DFT results

Sc₆CuTe₂ (P-62m, no. 189), Te-site S (S_Te), 1 in 6 by DFT (PBEsol) -> DOS within ~0.4 eV of E_F 1.118 states/eV per atom